First-principles data

DFT (r2SCAN) predicts that K2SnMg2Te4 (C2/m) (cell parameters taken from Tl2SnMg2Te4) has a softest optical mode frequency at q = 0 (negative if unstable) of 31.38 cm⁻¹.